Calculated properties

revTPSS predicts that Si2S3O (C2) (remark: doubtful: it includes the strain energy of another functional's geometry) has an energy of mixing from SiS2 and SiO2 in the I-42d structure of 65.63 meV/atom.